TiZnO₃ (R32, No. 155) by rigid-ion Morse (force field) => energy relative to the R-3 order with 25% unlike pairs -2.380 meV/atom
NiTiO3 (R-3), R-3 order with 62% unlike pairs by PET-OMat-S (machine-learned potential) (remark: not the ground state) => energy relative to the R-3 order with 25% unlike pairs 74.41 meV/atom